Simulation summary

- Cu₂SrGe₂ (P4/nmm): r²SCAN hyperbolic bandwidth 0.00 eV, mean ε2 over 800–2500 nm (interband only, no Drude term) 25
- Al₃CuPd (Cmc2₁): r²SCAN hyperbolic bandwidth 0.00 eV, mean ε2 over 800–2500 nm (interband only, no Drude term) 53
- Pt₃NiSr₂Ge₄ (P-4m2): r²SCAN hyperbolic bandwidth 0.00 eV, mean ε2 over 800–2500 nm (interband only, no Drude term) 38
- Mo₂Nb₃Ti₂ (C2/m): r²SCAN hyperbolic bandwidth 0.00 eV, mean ε2 over 800–2500 nm (interband only, no Drude term) 61
- GaPd₄Sc₂Y (R-3m): r²SCAN hyperbolic bandwidth 0.00 eV, mean ε2 over 800–2500 nm (interband only, no Drude term) 41
- Pt₃As₂ (C2/c): r²SCAN hyperbolic bandwidth 0.00 eV, mean ε2 over 800–2500 nm (interband only, no Drude term) 52
- Ga₆InZn₆ (Immm): r²SCAN hyperbolic bandwidth 0.00 eV, mean ε2 over 800–2500 nm (interband only, no Drude term) 119
- Tl₄BaLi (Cmcm): r²SCAN hyperbolic bandwidth 0.00 eV, mean ε2 over 800–2500 nm (interband only, no Drude term) 54